DFT results

With MEAM (force field), we obtain for Fe8 Pt1 (space group I4/mmm, tetragonal) (remark: without LO-TO splitting) a highest-frequency Γ mode without LO–TO splitting of 283 1/cm.
Calculations on Al1 Ca1 Pt2 Sc1 (space group I-4m2, tetragonal) with HSE yield a mean density of states in a window of roughly ±0.2 eV centred on EF of 0.395 states/eV per atom.
With OFR2, we obtain for Cu1 Fe2 Hf2 (space group C2/c, monoclinic) a calculated E_gap of 0.00 eV.
With PET-OMat-S (machine-learned potential), we obtain for a neutral Al vacancy (site 5 of 5) in GaAl5As5Sb (space group Pm) (48-atom cell, from the pure elements) an E_f of 3.10 eV.
With r²SCAN, we obtain for the neutral Cu vacancy (site 1 of 3) in Cu3 Ni1 (space group C2/m, monoclinic) (supercell of 32 atoms) (remark: doubtful: the average over energy may be far from the value at the Fermi level itself, and can even change the other way) a mean density of states in a window of roughly ±0.4 eV centred on EF of 0.565 states/eV per atom.
Calculations on O substituting for F in CaF2 (space group Fm-3m) (6.25% O) with GGA-PBEsol yield a total spin magnetic moment of the cell of 1 μB and a maximum site-projected spin moment of 0.834 μB.
With vdW-DF2, we obtain for a neutral In vacancy (site 1 of 3) in In3GaAs4 (space group Pm) (32-atom cell, from the pure elements) (remark: doubtful: it includes the strain energy of another functional's geometry) an E_f of 1.51 eV.
Calculations on the Mo1 Ta3 (110) surface (space group Fm-3m, cubic) (9.2-Å-thick slab) with HSE yield a mean density of states in a window of roughly ±0.2 eV centred on EF of 0.721 states/eV per atom.
Calculations on an Al-on-Si substitution (site 4 of 5) in C8 Si5 Ta3 (space group Pm, monoclinic) (1-in-10 replacement) with r²SCAN-L (remark: doubtful: it includes the strain energy of another functional's geometry) yield a ΔE_sub of -1.00 eV.
With GGA-PBEsol, we obtain for neutral antisite Y on the Ir sublattice in Ir4 Mg1 Y1 (space group F-43m, cubic) (24-atom cell, chemical potentials of the pure elements) an E_f of 0.95 eV.
Calculations on the neutral Ta vacancy (8-fold site) in Al1 Mn5 Ta4 (space group P4/mmm, tetragonal) (supercell of 40 atoms) with GGA-PBEsol yield a mean density of states in a window of roughly ±0.4 eV centred on EF of 0.856 states/eV per atom, a spin polarization near EF of -44.44 %, a total spin magnetic moment of the cell of 10.34 μB and a maximum site-projected spin moment of 1.078 μB.
With DFT-LDA, we obtain for a Te-on-Se substitution (site 7 of 7) in Pt1 S1 Se7 Sn3 (space group P1, triclinic) (1-in-14 replacement) (remark: doubtful: it includes the strain energy of another functional's geometry) a ΔE_sub of 0.64 eV.
Calculations on the Au1 Ni1 Sn3 (001) surface (space group P2_1/c, monoclinic) (8.4-Å-thick slab) with r²SCAN+rVV10 yield a surface energy per unit area of 0.70 J/m².
Calculations on an In-on-vanadium substitution (10-fold site) in O7 Sr1 V3 (space group Pmmn, orthorhombic) (1-in-12 replacement) with GGA-PBEsol yield a ΔE_sub of 3.11 eV.
With MS-B86bl, we obtain for the ordered Zr0.2Ti0.8 (101) surface (space group I4/m, tetragonal) (10.5-Å-thick slab) a work function Φ of 3.44 eV.
Calculations on the (100) surface of Li2SrAsH (space group Cmcm) (8.4 Å film) with r²SCAN+SOC yield a CBM depth below vacuum of 2.04 eV.
Calculations on ordered Sn0.5Ge0.5S0.5Se1.5 (space group P3m1, trigonal) with rVV10 (remark: doubtful: it relaxed to a cell whose proportions differ from the given one's by over 8%) yield an elastic modulus C33 of 29.73 GPa, an elastic modulus C44 of 5.87 GPa and a Hill-averaged Poisson ratio of 0.349.
Calculations on the Ba1 Cl4 Pb1 (101) surface (space group P4/mmm, tetragonal) (8.2-Å-thick slab) with GGA-PBEsol yield a calculated smallest valence-to-conduction band gap at the same k-point of 3.603 eV.
With WC, we obtain for iron disilicide (space group P4/mmm, tetragonal) a mean density of states in a window of roughly ±0.4 eV centred on EF of 0.407 states/eV per atom.
Calculations on the In1 N1 Ti3 (010) surface (space group C2/m, monoclinic) (6.2-Å-thick slab) with vdW-DF-cx yield a mean density of states in a window of roughly ±0.2 eV centred on EF of 0.987 states/eV per atom.
Calculations on the Ga2 Ta3 Zr1 (110) surface (space group Fmm2, orthorhombic) (8.9-Å-thick slab) with PET-OMAD-S (machine-learned potential) yield a surface energy per unit area of 2.18 J/m².
Calculations on the Bi1 Sc2 Te1 (11-20) surface (space group R-3m, rhombohedral) (6.2-Å-thick slab) with DFT-LDA yield a surface energy per unit area of 1.03 J/m².
Calculations on the Si3 Ti2 V1 (010) surface (space group Amm2, orthorhombic) (3.7-Å-thick slab) with TASK yield a mean density of states in a window of roughly ±0.2 eV centred on EF of 0.705 states/eV per atom.
With r²SCAN, we obtain for the Ag6 Au5 Ga1 (001) surface (space group Immm, orthorhombic) (11.9-Å-thick slab) a work function Φ of 4.58 eV.